First-principles data

Formula & Case & Method & Remark & Energy change on dissociation at 0 K [eV] \\
\hline
gas-phase dissociation GeCl2(NCMe)⁺ → GeCl(NCMe) + Cl⁺ & NCMe: acetonitrile & ωB97M-V//ωB97X-D3(BJ) & not checked against measurements & 8.62 \\
GeF + Cl⁺ dissociation channel of isolated GeFCl⁺ & - & ωB97M-V//ωB97X-D3(BJ) & not checked against measurements & 6.49 \\
gas-phase fragmentation reaction [IrCl(OH)]⁺ → [OH]⁺ + IrCl & - & ωB97M-V//ωB97X-D3(BJ) & not checked against measurements; a ground state's spin is unsure; spin-contaminated & 7.25 \\
gas-phase reaction RuF2(CO)4⁻ (weakly bound complex) → RuF(CO)4⁻ + F & - & ωB97M-V//ωB97X-D3(BJ) & not checked against measurements; far from the other functionals & 3.02 \\
the gas-phase dissociation InH(OH)2⁻ → In(OH)2⁻ + H & - & ωB97M-V//ωB97X-D3(BJ) & not checked against measurements & 1.36 \\
SbO⁻ + Br dissociation channel of isolated SbOBr⁻ & - & ωB97M-V//ωB97X-D3(BJ) & not checked against measurements & 3.28 \\
CoH⁻ + CO dissociation channel of gas-phase CoH(CO)⁻ & - & ωB97M-V//ωB97X-D3(BJ) & not checked against measurements; the double hybrid and the other functionals disagree; spin-contaminated; a ground state's spin is unsure & 1.73 \\
gas-phase dissociation [(InBr3)2]⁺ (rearranged) → InBr3⁺ + InBr3 & - & ωB97M-V//ωB97X-D3(BJ) & not checked against measurements & 1.63 \\
PtBr(CO)2 + Br⁺ dissociation channel of isolated PtBr2(CO)2⁺ & - & ωB97M-V//ωB97X-D3(BJ) & not checked against measurements & 5.31 \\
gas-phase dissociation SiCl3(OPh)⁻ → SiCl3⁻ + OPh & - & ωB97M-V//ωB97X-D3(BJ) & not checked against measurements & 1.70 \\
RhH⁻ + CO dissociation channel of gas-phase RhH(CO)⁻ & - & ωB97M-V//ωB97X-D3(BJ) & not checked against measurements & 2.29 \\
gas-phase dissociation WCpH⁺ → WH⁺ + Cp & - & ωB97M-V//ωB97X-D3(BJ) & not checked against measurements & 5.74 \\
loss of Br⁻ from gaseous GeBr3I⁻ to give GeBr2I & - & ωB97M-V//ωB97X-D3(BJ) & not checked against measurements & 2.12 \\
gas-phase dissociation Et2S⁺ → CH3CH2SCH2⁺ + CH3 & parent molecule: diethyl sulfide & ωB97M-V//ωB97X-D3(BJ) & not checked against measurements & 1.95 \\
CrO(OH) + O⁺ dissociation channel of isolated CrO2(OH)⁺ & - & ωB97M-V//ωB97X-D3(BJ) & not checked against measurements; the double hybrid and the other functionals disagree; unsure, as CCSD(T) disagrees & 7.72 \\
gas-phase fragmentation reaction [TaF4(NH2)]⁺ → [NH2]⁺ + TaF4 & - & ωB97M-V//ωB97X-D3(BJ) & not checked against measurements & 5.29 \\
IrOI + I⁺ dissociation channel of isolated IrOI2⁺ & - & ωB97M-V//ωB97X-D3(BJ) & not checked against measurements; includes a large, rough spin-orbit shift; unsure, as CCSD(T) disagrees; a ground state's spin is unsure; spin-contaminated & 3.38 \\
gas-phase dissociation GaCl2(StBu)⁺ → GaCl(StBu) + Cl⁺ & - & ωB97M-V//ωB97X-D3(BJ) & not checked against measurements & 8.15 \\
gas-phase dissociation TiMeF2⁻ → TiF2 + CH3⁻ & - & ωB97M-V//ωB97X-D3(BJ) & not checked against measurements; a ground state's spin is unsure & 3.57 \\
gas-phase dissociation AlMe(nPr)⁻ → AlMe + nPr⁻ & - & ωB97M-V//ωB97X-D3(BJ) & not checked against measurements & 2.62 \\
gas-phase dissociation WOF4(NHMe2)⁺ (in loosely held pieces) → WOF4 + HNMe2⁺ & - & ωB97M-V//ωB97X-D3(BJ) & not checked against measurements & 0.33 \\
gas-phase dissociation GaCl3(PH3)⁻ (in loosely held pieces) → GaCl2(PH3)⁻ (as loosely held pieces) + Cl & - & ωB97M-V//ωB97X-D3(BJ) & not checked against measurements & 2.95 \\
the gas-phase dissociation SeBr(NH2)⁻ (in loosely held pieces) → SeBr⁻ + NH2 & - & ωB97M-V//ωB97X-D3(BJ) & not checked against measurements & 1.96 \\
gas-phase dissociation Se(SiMe3)2⁻ → Se(SiMe3)⁻ + SiMe3 & - & ωB97M-V//ωB97X-D3(BJ) & not checked against measurements; the ion is at best metastable & 0.47 \\